According to DFT (r2SCAN), La3CuGa2 (space group Pnma, #62) has a La 5d electron count per atom (filled states) of 2.1, an occupied La 5d band centre relative to E_F of -1.56 eV, a La 4f electron count per atom (filled states) of 0.1, an occupied La 4f band centre relative to E_F of -1.05 eV, a Cu 3d electron count per atom (filled states) of 9.6 and an occupied Cu 3d band centre relative to E_F of -3.27 eV.

According to r2SCAN+rVV10, CsYPuBr6 (space group P-31c) has an in-plane (ab) electron effective mass of 6.7 m_0 and a conduction-band effective mass along c of 19 m_0.

At the DFT (r2SCAN) level, Y3IrSn (space group Cmcm) shows an imaginary part of the interband dielectric function at 3 eV of 11 and an imaginary part of the interband dielectric function at 5 eV of 7.5.

According to DFT (r2SCAN), LiSr2(CN2)I3 (space group Fd-3m, #227) has a rigidity modulus of 16.4 GPa, a Young's modulus E of 42.8 GPa, a transverse contraction ratio of 0.31, a mass density of 4.45 g/cc, a bulk modulus of 36.8 GPa and a universal anisotropy index (5G_V/G_R + K_V/K_R − 6) of 0.17.